First-principles data

Q: What does DFT-PBEsol give for the band of the antisymmetric C-H stretch of CH3 bonded to Si (4 modes per cell) at the reacting site after the step O-H* + SiMe3(NEt2) → O-SiMe2(NEt2)* + CH4 on OH-terminated α-cristobalite SiO$_{2}$(101) with 4.9 single Si-OH groups per nm² (cell area 1.6 nm²) (remark: not checked against measurements; the product may have lower forms; rough, from few k-points)?
A: The IR band intensity per simulation cell (sum over both field directions parallel to the surface) is 8.5 km/mol.